Calculated properties

Calculations on GeWSe4 (P2/m, No. 10) with rev-vdW-DF2 yield a mean distance from the Ge site to its 6 nearest neighbours of 2.652 Å.
Calculations on an atomically thin sheet of SnO with HSE06@PBE yield an electron affinity of 2.11 eV.
Calculations on YAl5N6 (P-3m1, No. 164) with GGA-PBEsol (remark: doubtful: the gap is so narrow that the bands may be inverted) yield a hole mass (harmonic mean over directions) of 0.473 m_e.
With GGA-PBE, we obtain for SrZnH4 (P4/mmm) a calculated band gap of 0.00 eV.
With PET-MAD-S 1.6 (machine-learned potential), we obtain for Li2RuAl (F-43m, No. 216) (remark: without LO-TO splitting) a top optical phonon of 445 cm⁻¹.
Calculations on zinc-blende SiGe with r²SCAN (remark: doubtful: it includes the strain energy of another functional's geometry) yield an energy relative to the I-4m2 structure of -429.4 meV/atom.
With GGA-PBE, we obtain for A15 V3Si (Pm-3n) (+2% biaxial strain in the (001) plane, other dimensions held) a mean distance to the nearest neighbour of 2.428 Å, a shortest distance from V to its first shell of neighbours of 2.351 Å and a longest distance from V to its first shell of neighbours of 2.937 Å.
With GGA-PBEsol, we obtain for a sheet of GeS (+1.5% biaxial strain in its plane) a calculated band gap of 1.76 eV.